crystal; symmetry; case; functional; remark; surface energy σ [J/m2]
Ni8SnAs2; P-1; (001) surface, 12.0 Å film; r2SCAN+rVV10; doubtful: it includes the strain energy of another functional's geometry; 1.92
Rb3AuI2; I4/mmm; (100) surface, 7.6 Å film; PET-MAD-S 1.6+D3(BJ) (machine-learned potential); -; 0.27
(010) orthorhombic intermetallic NiYb surface; Pnma, orthorhombic; d_slab = 7.8 Å; BEEF-vdW; doubtful: it includes the strain energy of another functional's geometry; 1.06
(100) tetragonal intermetallic Ag₄Zn₃ surface; I4/mmm, tetragonal; d_slab = 4.6 Å; PET-MAD-S 1.6 (machine-learned potential); -; 1.10
tetragonal HfZr₂C₃ (hafnium zirconium carbide); I4/mmm, tetragonal; (001) face, d_slab = 13.9 Å; DFT (PBEsol); -; 1.78
hexagonal La₆GaSb₂ (lanthanum gallium antimonide); P6̄2m, hexagonal; (101̄0) face, d_slab = 14.7 Å; DFT (PBEsol); -; 0.92
tetragonal Zr₂O (zirconium oxide); P4₂/mnm, tetragonal; (001) face, d_slab = 9.8 Å; r2SCAN+D3(BJ)-ATM; -; 2.08
V3Al; Fm-3m; (110) surface, 6.4 Å film; DFT (PBEsol); -; 2.49